First-principles data

a-In–Ga–Zn–O with cation ratio In:Ga:Zn = 1:1:2, random atom, defectless / HSE06 ΔSCF on r2SCAN geometries (remark: not checked against measurements; a learned potential made the glass) / ΔE_B(Ga 2p) relative to the Ga average in the defect-free film (mean of 16 sites) -0.03 eV / lowest Ga 2p core-level shift among 16 sites, relative to the mean Ga 2p binding energy of the defect-free film -0.43 eV / Ga 2p core-level binding energy shift relative to the Ga average in the defect-free film (maximum over 16 sites) 0.42 eV / 1σ spread of the Ga 2p core-level binding-energy shift over 16 sites 0.23 eV / average Ga 2p chemical shift for gallium bonded to 4 O (11 sites, relative to the mean gallium binding energy in the defect-free film) -0.07 eV / average Ga 2p chemical shift for gallium bonded to 5 O (5 sites, relative to the mean gallium binding energy in the defect-free film) 0.04 eV
V_N near the SiO2/GaN(1-100) interface, 0.5 angstroms inside the GaN from interface 1, at a site with 3 Ga and 1 Si bonds / r2SCAN (remark: one site in one model; includes a wider rearrangement of the stack; the carrier is trapped on other atoms nearby; the same calculation in HSE06 missed its lab check) / E(+1/0) − E_V, with E_V of GaN 2.26 eV